compound & symmetry & case & functional & result & experimental value \\
\hline
HgGe2S4 & I4/m & - & r2SCAN + spin-orbit coupling & spin splitting of the valence band 0.00 meV; spin-splitting coefficient α_VB 0.00 eV Å; conduction-band spin splitting 0.00 meV; linear spin-splitting coefficient of the conduction band 0.00 eV Å & - \\
RbSrHgCl5 & C2/c & - & r2SCAN+rVV10 & V_zz(Rb) 4.09 ×10²¹ V/m²; Rb quadrupolar asymmetry parameter η_Q 0.10; modulus of the rubidium nuclear quadrupole coupling e²Qq/h 13.2 MHz; frequency of the uppermost Rb NQR line 6.62 MHz; V_zz(Sr) -6.21 ×10²¹ V/m²; Sr quadrupolar asymmetry parameter η_Q 0.05 & - \\
RbWCl6 & C2/c & - & r2SCAN+U+rVV10 & computed band gap 1.33 eV & - \\
MgO & Ibam & - & r²SCAN & E_hull 105 meV/atom; crystal binding energy relative to isolated atoms 5.14 eV per atom; density 2.92 g/cm³ & MgO (Fm-3m): cohesive energy 242 kcal/mol (heat of vaporization); MgO (periclase, Fm-3m): density 3.6 g/cm³ (specific gravity) \\
C10H4Cl2N4S4 & P21/c & - & r2SCAN+rVV10 & electron effective mass m_e* along the b direction 0.39 m_0; electron effective mass m_e* at 5° from the (001) normal 1.9 m_0; electron effective mass along a direction 5° from [100] 6.0 m_0 & - \\
LaMg2TaN4 & Pmn21 & - & HSE & computed band gap 3.43 eV & - \\
FeH2Cl2 & Cccm & - & HSE & computed band gap 3.58 eV & - \\
RhCu3Al4 & P4/mmm & - & r²SCAN & unscreened free-electron (Drude) plasma energy 5.72 eV; minimum unscreened plasma energy over polarizations 4.99 eV; lowest plasmon energy 18.03 eV; plasmonic quality factor −ε_1/ε_2 at 633 nm 0.44; solar absorptivity of the opaque material 32 %; luminous transmittance of a 10 nm thick film 19 % & - \\
La2Ir4BiSb3 & P-4m2 & 121Sb Mössbauer effect & r²SCAN & average isomer shift relative to InSb 2.20 mm/s & - \\
C12H30N4O4 & P-1 & - & r2SCAN+rVV10 shifted to the HSE06 gap & index of refraction at 589 nm for light polarized 29° from the c-axis 1.54; principal refractive index at 589 nm (20° from a) 1.62; refractive index for 589 nm light polarised at an angle of 49° to the b-axis 1.63 & - \\
PdPtZn2 & P4/mmm & - & r²SCAN & DOS at E_F 0.21 per eV per atom & - \\
Na2AuP & Cmcm & - & r²SCAN & avg. Bader vol. (Na) 10.0 Å^3; avg. Bader vol. (Au) 30.6 Å^3; avg. Bader vol. (P) 34.7 Å^3 & - \\
BaYb2O4 & Pnma & - & r²SCAN & electron DOS effective mass 15 m_0; N_C (300 K) 1.5e+21 cm^-3; gap to the next-higher conduction band in the same spin channel 0.00 eV; opposite-spin CB edge relative to the overall CB minimum 2.50 eV; effective mass of a hole (m*_h) 2.6 m_0; density-of-states mass m_d* for holes 1.6 m_0 & - \\
CaYMgAl & F-43m & - & r²SCAN & C11 67.1 GPa; C12 34.1 GPa; C44 49.1 GPa & - \\
β-CaCu & Pnma & - & r²SCAN & shortest Cu–Cu bond length 2.44 Å; NN Ca–Cu separation 2.98 Å & - \\
K2PuBr2Cl4 & C2/m & - & r2SCAN+rVV10 & mean atomic volume 30.9 Å3/atom & - \\